Calculated properties

Crystal & Space group & Case & Method & Remark & Result \\
\hline
rutile stannic oxide & P42/mnm & molybdenum substituting for tin, overall spin moment 0 μB when the defect charge is +2, 1 μB when it is +1 & DD-r2SCAN + one-dimensional multiphonon theory with HSE06 coupling & other routes probably dominate; depends on where the coupling is taken; such values missed their lab check badly, and real capture can be far faster & direct non-radiative multiphonon capture cross-section for holes at room temperature, defect initially in charge state +1 5.4e-22 cm² \\
ruthenium metal & P63/mmc & atomic bromine adsorbed on the (0001) surface, unreconstructed vicinal (01-19), close-packed A step (square microfacet), alternating A/B steps, avg. terrace width 10.5 Å, Br site: fcc (mid-terrace), coordination: 3 Ru (terrace), 1 Br/8.1 Å of step & GGA-PBEsol & - & Δz above the unrelaxed top layer of the terrace 1.98 Å; shortest Br-Ru interatomic distance 2.55 Å \\
non-crystalline In–Ga–Zn oxide with [In]:[Ga]:[Zn] = 3:2:1 & - & In atom (with a share of the trapped electrons; neighbours O at 2.17, 2.19, 2.19 and 2.36 Å; nearest metal In at 2.88 Å; 2.01 Å from the defect) at an O vacancy holding one H (charge -1; as H on metal; the missing O was bonded to 3 In; nearest metals In at 1.9 Å, In at 2.0 Å, In at 2.4 Å, In at 3.0 Å and Ga at 3.5 Å) & HSE06 ΔSCF on r2SCAN geometries & not checked against measurements; a learned potential made the glass; metals trap two of the electrons, and in HSE06 such forms are almost never as stable as charge +1; without the cell's charged background, about 0.2 eV higher per unit of positive charge & core-electron binding energy shift ΔCEBE of In 3d from the In mean in the defect-free film -0.23 eV \\
zinc blende gallium(III) arsenide & - & lithium interstitial paired with zinc substituting for gallium, minimum-energy configuration at every charge state & r²SCAN & - & relaxation volume of the defect with charge 0 6.8 Å³; biaxial strain coefficient of the defect formation energy ((001) plane, tensile positive), lowest value over all orientations, charge state 0 -37 meV/%; upper bound over defect orientations of the formation energy change per unit tensile biaxial strain in the (001) plane, defect charge 0 -34 meV/%; strain derivative of the defect formation energy for uniaxial stress along [110] (tensile strain positive), charge state 0, minimum over defect orientations -20 meV/%; strain derivative of the defect formation energy for uniaxial stress along [110] (tensile strain positive), charge state 0, maximum over defect orientations -17 meV/% \\
substitutional aluminum (Al_In) near the interface in an amorphous Al2O3-on-In3GaZn2O8 stack, both layers amorphous & - & a-Al2O3 side of interface 1, d = 0.1 Å & TASK & one site in one model; one charge is only metastable; the glass itself may hold the carrier; involves a charge at which the stack's own anions bond to each other; the same calculation in HSE06 missed its lab check & +2/+1 CTL referenced to the VBM of amorphous In3GaZn2O8 -0.20 eV; +2/0 CTL referenced to the VBM of amorphous In3GaZn2O8 -0.23 eV \\
amorphous In-Ga oxide (In:Ga = 3:1) & - & O atom (of a hydroxyl; neighbours In at 2.13 Å (which has 6 O), Ga at 2.20 Å (5 O), In at 2.25 Å (6 O); H at 0.974 Å; 0.97 Å from the defect) at interstitial H (charge +1; as a hydroxyl; nearest metals Ga at 2.2 Å, In at 2.6 Å, In at 2.6 Å, In at 2.7 Å and In at 2.7 Å) & HSE06 ΔSCF on r2SCAN geometries & a learned potential made the glass; without the cell's charged background, about 0.2 eV higher per unit of positive charge & core-electron binding energy shift ΔCEBE of O 1s from the O mean in the defect-free film 1.83 eV \\
[Rh(C3H4N2)(OH)(H2O)4]2+ in water & - & octahedral, singlet, ligand bound by 1 ring N, protonated at ring N; ligand, in any protonation state: imidazole & B3LYP-D4/C-PCM with no outer waters & - & internuclear distance between the most positively charged H and the O bonded to it 0.975 Å; zero-point energy 500.4 kJ mol⁻¹; CN_Rh 6 \\
non-crystalline Ga-Zn oxide of metal composition Ga:Zn = 2:1 & - & O atom (neighbours Ga at 1.84 Å (which has 4 O), Ga at 1.86 Å (4 O), Zn at 1.96 Å (4 O)), defect-free quenched configuration #5, spectral broadening 1 eV, measured ZnO peak used as the energy calibration standard & LAK with a full core hole on r2SCAN geometries & such values missed their lab check; a learned potential made the glass & onset energy of the oxygen K-edge NEXAFS spectrum at the 0.25 Mb level 532.72 eV; O K-edge XAS intensity-weighted average energy (IWAE, 528–548 eV) 538.62 eV; O K-edge NEXAFS peak position (1st of 2) 534.9 eV; O K-edge XAS peak position (peak 2 of 2) 537.4 eV \\
rhombohedral yttrium oxyfluoride & R-3m & strontium substituting for yttrium & HSE & the host's gap may be too narrow; not checked against measurements & charge-state transition level (2+/+) referenced to the VBM 0.64 eV; charge-state transition level (2+/+) under the CBM 6.00 eV; charge-state transition level (+/−) referenced to the VBM 1.31 eV; charge-state transition level (+/−) under the CBM 5.33 eV \\
Si dangling bond with mixed Ge/O/Si backbonding near the interface of a HfO2/SiO2 stack on Si0.5Ge0.5(001) pseudomorphic to Si & - & 0.4 Å into the Si0.5Ge0.5 from interface 4, the lower (001) face of Si0.5Ge0.5 against SiO2, total charge 0, reaction: among the atoms of Si• + HF, a step that breaks Hf-F and forms Si-F & r²SCAN & one path at one site in one model; the products have a lower arrangement; not checked against measurements & formation energy of the final state from the neutral dangling bond and gas-phase HF -1.16 eV \\
Hf0.5Zr0.5O2 with the monoclinic P21/c structure and 6.25% cationic substitution by Sn & - & in-plane cell vectors of the polar phase's (111) plane scaled by -2% biaxial strain, own orientation of lowest energy, one special quasi-random Hf15Zr15Sn2O64 cell & DFT-LDA & not checked against measurements; the monoclinic phase is strongly distorted & short lattice constant of the pseudocubic cell 4.994 Å; second-longest pseudocubic lattice parameter 5.113 Å; longest cell edge in the pseudocubic setting 5.297 Å \\
non-crystalline In–Ga–Zn oxide with [In]:[Ga]:[Zn] = 3:1:2 & - & In atom (bonded to 5 O; to 6 O without the defect; 2.43 Å from the defect) at interstitial H (charge +1; as a hydroxyl; nearest metals In at 2.4 Å, In at 2.4 Å, Ga at 2.4 Å, Zn at 2.6 Å and Zn at 3.2 Å) & r²SCAN & such values missed their lab check, which had only other elements; a learned potential made the glass; the sign means little, as η is near 1 & ¹¹⁵In NMR quadrupolar coupling parameter C_Q 243 MHz; asymmetry ηQ of the quadrupole coupling tensor 0.92 \\